Computed values

monoclinic O<sub>2</sub>Zr [P2<sub>1</sub>/c, no. 14], Mo<sub>Zr</sub> defect, charge -1, spin 3/2, about C1 symmetry, nucleus: Mo with 6 O at 2.03 to 2.25 Å, part of the defect and with the most spin
functional: HSE
remark: transition-metal guests' couplings missed their lab check; the orbital term is left out, and may be large
smallest-magnitude principal value of the ⁹⁵Mo hyperfine tensor: 89.0 MHz
intermediate-magnitude principal value of the ⁹⁵Mo hyperfine tensor: 93.6 MHz
⁹⁵Mo principal hyperfine coupling constant of largest magnitude: 96.9 MHz
core-polarization contribution to the isotropic ⁹⁵Mo hyperfine constant: 17.0 MHz

bixbyite In2O3 [Ia-3], Ga on In's site next to Mo on In's site, charge +1, spin 1, on the In site with 6 O at a mean 2.18 Å and the In site with 6 O at a mean 2.19 Å, about C1 symmetry, nucleus: Mo with 6 O at 2.00 to 2.17 Å, part of the defect and with the most spin
functional: HSE
remark: transition-metal guests' couplings missed their lab check; the orbital term is left out, and may be large
smallest-magnitude principal value of the ⁹⁵Mo hyperfine tensor: 63.6 MHz
intermediate-magnitude principal value of the ⁹⁵Mo hyperfine tensor: 88.5 MHz
⁹⁵Mo principal hyperfine coupling constant of largest magnitude: 100 MHz
core-polarization contribution to the isotropic ⁹⁵Mo hyperfine constant: 18.0 MHz

α-Al2O3 [R-3c], Mo on Al's site, charge +2, spin 1/2, about C1 symmetry, nucleus: Mo with 6 O at 1.81 to 2.02 Å, part of the defect and with the most spin
functional: HSE
remark: transition-metal guests' couplings missed their lab check; the orbital term is left out, and may be large
smallest-magnitude principal value of the ⁹⁵Mo hyperfine tensor: 48.2 MHz
intermediate-magnitude principal value of the ⁹⁵Mo hyperfine tensor: 58.6 MHz
⁹⁵Mo principal hyperfine coupling constant of largest magnitude: 162 MHz
core-polarization contribution to the isotropic ⁹⁵Mo hyperfine constant: 19.1 MHz